Computed values

| Formula | Symmetry | System | Method | Remark | Result |
|---|---|---|---|---|---|
| monoclinic FePd8Cu2 intermetallic | C2/m, No. 12 | - | DFT-r2SCAN | - | mean separation ⟨d⟩ between copper and its 12 closest neighbors 2.702 Å |
| hexagonal Zr2TiAl3 intermetallic | P6_3/mmc, No. 194 | (10-10) surface plane, 9.3 Å film | BEEF-vdW | - | calculated band gap 0.00 eV |
| Cs2AgPbCl6 | I4/m | neutral Ag-on-Cl antisite, 40-atom cell, from the pure elements | r2SCAN+rVV10 | doubtful | formation energy 1.77 eV |
| Ti2MoC3 | Pnma | (001) surface, 9.1 Å film | DFT-HSE06 | - | calculated band gap 0.00 eV |